DFT results

At the DFT-r2SCAN level, amorphous Si4O5N2 with one added Mg atom (charge +2, mean over cells' lowest sites) (remark: this method missed its lab check; a learned potential made the glass) shows a distance from Mg to its nearest atom of 2.00 Å.